First-principles data

According to DFT-PBEsol, In3PAs2 (space group Imm2, no. 44) (remark: without LO-TO splitting) has a top zone-centre optical mode of 306 cm⁻¹.
At the MACE-MPA-0 (machine-learned potential) level, KHCl2 (space group C2/c, no. 15) (remark: doubtful: it relaxed to a cell whose proportions differ from the given one's by over 8%; without LO-TO splitting) shows a top zone-centre optical mode of 997 cm⁻¹.
According to DFT (LDA), half-Heusler VCoSn (remark: without LO-TO splitting) has a top zone-centre optical mode of 275 cm⁻¹.
At the DFT-HSE06 level, Pb2Zn4S5Se (space group R3m, no. 160) (on the lattice of Hg2Zn4S5Se) (remark: without LO-TO splitting) shows a top zone-centre optical mode of 381 cm⁻¹.
At the DFT-PBEsol level, Fe2Co (space group P-3m1, no. 164) (+1.5% biaxial strain in the (0001) plane) (remark: without LO-TO splitting) shows a top zone-centre optical mode of 294 cm⁻¹.
According to PET-OMAD-S+D3(BJ) (machine-learned potential), Al5PSb4 (space group R3m) (remark: without LO-TO splitting) has a top zone-centre optical mode of 424 cm⁻¹.
At the DFT-r2SCAN level, SrMgSb (space group I4/mmm, no. 139) (remark: without LO-TO splitting) shows a top zone-centre optical mode of 227 cm⁻¹.
According to SevenNet-l3i5 (machine-learned potential), YNiHgSi2 (space group I-4m2) (remark: without LO-TO splitting) has a top zone-centre optical mode of 437 cm⁻¹.
At the DFT-PBEsol level, Ge5Si7 (space group P3m1, no. 156) (remark: without LO-TO splitting) shows a top zone-centre optical mode of 482 cm⁻¹.
According to DFT-PBEsol, GeSiC (space group P3m1, no. 156) (at 3 GPa) (remark: without LO-TO splitting) has a top zone-centre optical mode of 731 cm⁻¹.
According to DFT-PBEsol, α-zinc pyrovanadate (+1% biaxial strain in the (001) plane) (remark: without LO-TO splitting) has a top zone-centre optical mode of 960 cm⁻¹.
According to DFT-PBEsol, TiNi5 (space group Cmmm, no. 65) (-3% uniaxial strain along [001]) (remark: without LO-TO splitting) has a top zone-centre optical mode of 291 cm⁻¹.